{"compound": "Y6RuO12", "space_group": "R-3", "system": "(0001) surface", "method": "DFT (r2SCAN)", "surface energy [J/m2]": 0.84}
{"compound": "C49 ZrSi2", "system": "(111) surface", "method": "DFT (PBEsol)", "surface energy [J/m2]": 1.75}
{"compound": "RbPdCd3", "space_group": "Imma", "system": "(010) surface", "method": "DFT (r2SCAN)", "surface energy [J/m2]": 0.49}
{"compound": "PtBiSb", "space_group": "P213", "system": "(211) surface", "method": "DFT (PBEsol)", "surface energy [J/m2]": 0.94}